First-principles data

formula & space group & case & method & result & experiment \\
\hline
O$_{2}$Se & Cccm & - & r2SCAN+rVV10 & K$_{0}$ 20 GPa & - \\
B$_{4}$Ru$_{3}$ & P6$_{3}$/mmc & - & r2SCAN & calculated energy band gap 0.0 eV & - \\
N$_{2}$Re & P2$_{1}$/c & - & PBEsol, at 300 K with vibrations & finite-temperature volume V at 300 K (DFT-PBEsol, vibrations included) 8.91 Å³ per atom & - \\
N$_{3}$Si$_{2}$Y & Ima2 & - & r2SCAN & net spin moment 0.0 μB per atom & - \\
Fe3Co2 & I4/mmm & - & r2SCAN & maximum local moment m$_{max}$ 3.08 Bohr magnetons; saturation magnetization 2.50 T; magnitude of the spin polarisation P at the Fermi energy 21 %; ferromagnetic stabilization energy relative to the lowest competing magnetic order 181 meV per magnetic atom & Fe3Co2 (Im-3m): saturation magnetisation 2.45 T (film, electrodeposited with 3 g/L reducer additive, unannealed, under 0.8% boron, VSM) \\
Ga9O8 & C2/m & - & the learned potential PET-MAD, at its own relaxed structure and not DFT's & equilibrium volume predicted by a machine-learned interatomic potential 12.68 Å³ per atom; MLIP formation energy (MLIP-relaxed structures) -1.523 eV per atom; energy relative to competing phases from a machine-learning potential at its own optimized geometries 119 meV/atom & - \\
Ti2Ni3As4 & C2/m & - & r2SCAN+rVV10 & ΔE$_{f}$ -0.6 eV per atom & - \\
Ge$_{3}$N$_{5}$Y & P2$_{1}$/c & - & r2SCAN & ΔE$_{f}$ -0.4 eV per atom & - \\
Cu$_{3}$PdSbSe$_{5}$ & P2$_{1}$ & - & r2SCAN+rVV10 & mean atomic volume 21 Å³ per atom & - \\
Fe$_{2}$LiO$_{4}$Rb & P2$_{1}$/c & - & r2SCAN+U & volumetric mass density 3.58 g/cm³; decomposition energy ΔE$_{d}$ (compound minus competing phases) 49 meV/atom & - \\
NbF3 & Ibam & - & r2SCAN & calculated energy band gap 0.6 eV & - \\
Cs$_{12}$GaGe$_{4}$NbS$_{18}$ & Cm & - & r2SCAN+rVV10 & calculated energy band gap 2.1 eV & - \\
Al$_{8}$Fe$_{4}$La & P1 & - & r2SCAN & calculated energy band gap 0.0 eV & - \\
Sr2In3N2 & I4/mmm & - & r2SCAN & mean atomic volume 24 Å³ per atom & - \\
O$_{4}$Sc$_{2}$Sr & Cmcm & - & r2SCAN & mean atomic volume 13 Å³ per atom & - \\
GeN & P$\bar{1}$ & - & r2SCAN & calculated minimum direct band gap 0.70 eV & - \\
YSc2Ge & P4/mmm & - & r2SCAN & volumetric mass density 4.42 g/cm³; decomposition energy ΔE$_{d}$ (compound minus competing phases) 39 meV/atom; cohesive energy 4.61 eV per atom; density of states at the Fermi energy 0.87 per eV per atom & - \\
La$_{2}$O$_{6}$ZnZr & Cmc2$_{1}$ & - & r2SCAN+rVV10 & calculated minimum direct band gap 3.86 eV & - \\
Pb5TiO8 & Cccm & - & r2SCAN+rVV10 & mean atomic volume 17 Å³ per atom & - \\
Ir$_{2}$O$_{6}$W & Pna2$_{1}$ & - & B3LYP & calculated minimum direct band gap 1.50 eV; volumetric mass density 10.97 g/cm³; decomposition energy ΔE$_{d}$ (compound minus competing phases) 65 meV/atom & - \\
NScZn & P4/nmm & - & PET-MAD, harmonic, on a structure that the potential relaxed and DFT didn't & lowest Γ-point optical phonon frequency from a machine-learned potential (negative if imaginary) 15 1/cm; highest zone-centre mode wavenumber from an ML force field neglecting LO/TO splitting 623 1/cm; lowest cell-doubling zone-boundary phonon frequency (MLIP, imaginary modes shown as negative) -65 1/cm; imaginary soft-mode frequency from an ML potential (most negative value, 0 if none) -65 1/cm; phonon ω$_{max}$ (MLIP) 642 1/cm & - \\
F$_{2}$Ni$_{14}$O$_{13}$ & R$\bar{3}$m & - & r2SCAN+U+rVV10 & layer exfoliation energy 24.7 meV/Å^2 & - \\
AlNS$_{2}$Ti & Cm & - & r2SCAN+rVV10 & net spin moment 0.0 μB per atom & - \\
rock-salt ILi & - & (100) surface & r2SCAN & surface formation energy 0.1 J m-2 & - \\
Mg$_{2}$O$_{5}$Sc$_{2}$ & P$\bar{3}$ & - & r2SCAN & calculated minimum direct band gap 4.76 eV & - \\
CoPdZrO6 & P312 & - & r2SCAN+U & volumetric mass density 6.09 g/cm³; decomposition energy ΔE$_{d}$ (compound minus competing phases) 112 meV/atom & - \\
W3SiN5 & P-6m2 & - & r2SCAN & volumetric mass density 12.04 g/cm³; decomposition energy ΔE$_{d}$ (compound minus competing phases) 331 meV/atom; cohesive energy 6.25 eV per atom; density of states at the Fermi energy 0.34 per eV per atom & - \\
CuMo$_{2}$PtS$_{6}$ & R$\bar{3}$m & - & r2SCAN+rVV10 & net spin moment 0.0 μB per atom & - \\
InNi$_{2}$Sb$_{3}$ & P2$_{1}$ & - & r2SCAN+rVV10 & ΔE$_{f}$ -0.1 eV per atom & - \\
K$_{2}$SnZn & P6$_{3}$/mmc & - & r2SCAN+rVV10 & mean atomic volume 33 Å³ per atom & - \\
GaNbO$_{6}$Ru & P2/c & - & r2SCAN & maximum local moment m$_{max}$ 1.01 Bohr magnetons; saturation magnetization 0.00 T; magnitude of the spin polarisation P at the Fermi energy 0.00 % & - \\
Mg$_{3}$O$_{5}$Ta & P1 & - & r2SCAN & volumetric mass density 5.95 g/cm³; decomposition energy ΔE$_{d}$ (compound minus competing phases) 66 meV/atom & - \\